Computed values

1. amorphous InGaZnO4, O atom (bonded to 2 Ga and 1 Zn; 1.77 Å from the defect) at interstitial H (charge -1; as a hydroxyl; nearest metals Ga at 2.5 Å, Ga at 2.7 Å, In at 2.8 Å, Ga at 3.2 Å and Zn at 3.2 Å): DFT (r2SCAN) (remark: such values missed their lab check; a learned potential made the glass; it may ionize in a larger cell; metals trap two of the electrons, and in HSE06 such forms are almost never as stable as charge +1; includes a lasting rearrangement of the glass) ¹⁷O quadrupolar coupling constant C_Q 3.20 MHz, asymmetry parameter of the nuclear quadrupole interaction 0.73
2. amorphous In-Ga-O with In:Ga = 2:1, O atom (bonded to 2 In and 1 Ga; 2.69 Å from the defect) at interstitial H (charge -1; as H on metal; nearest metals Ga at 1.8 Å, In at 1.8 Å, In at 2.9 Å, Ga at 3.0 Å and Ga at 3.3 Å): LAK on r2SCAN geometries (remark: such values missed their lab check; a learned potential made the glass; usually not the lowest form at this charge) ¹⁷O quadrupolar coupling constant C_Q 4.49 MHz